the reaction Ru(acac)3* + H* → Ru(acac)2* + Hacac* on Ru(10-11) (Hacac: acetylacetone (enol), acac: acetylacetonate) was studied in optB88-vdW//rev-vdW-DF2 (remark: the same calculation in rev-vdW-DF2 missed its lab check; close to its periodic image, so may depend on the cell's size; the saddle is only one stage's, and another may be higher; the barrier may be far too high, as the path may not begin at the reactant's lowest pose; DFT didn't follow the whole path), where its activation barrier from the separately adsorbed reactants equals 1.58 eV. the reaction MoCl2* + H* → MoCl* + HCl* on the Mo(110) surface was studied in r2SCAN+rVV10//rev-vdW-DF2 (remark: the same calculation in rev-vdW-DF2 missed its lab check; probably too high; only an estimate, as no saddle converged), where its activation barrier from the separately adsorbed reactants equals 3.28 eV. Within rev-vdW-DF2, the reaction C2H4* + O* → CH2CH* + OH* on the Ir(111) surface (remark: this method missed its lab check) is found to have an activation barrier from the separately adsorbed reactants of 1.26 eV. conversion of surface-bound cyclo[C(C)CHCHCHCH] to cyclo[C(C)CCHCHCH] by O adatoms, with OH* as co-product, on Rh(111) was studied in optB88-vdW//rev-vdW-DF2 (remark: the same calculation in rev-vdW-DF2 missed its lab check), where its activation barrier from the separately adsorbed reactants equals 1.74 eV.